First-principles data

DFT-LDA gives a nanosheet of TiSnTaTe6 (remark: doubtful) an electron work function of 4.98 eV.
DFT (PBEsol) predicts that Mn2PtPdNi4 [No. 47] has a net magnetization of 1.15 Bohr magnetons per atom.
PBEsol+D3 predicts that ZnSnO2 [No. 11] (remark: doubtful: it includes the strain energy of another functional's geometry) has a heat of formation of -1.28 eV atom⁻¹.
DFT (r2SCAN) predicts that rhombohedral tetraaluminium tricarbide (under biaxial strain of -1.5% in the (0001) plane) has a strain energy E_s of 7.752 meV atom⁻¹ and a mean in-plane normal stress in the tension-positive convention of -7.323 GPa.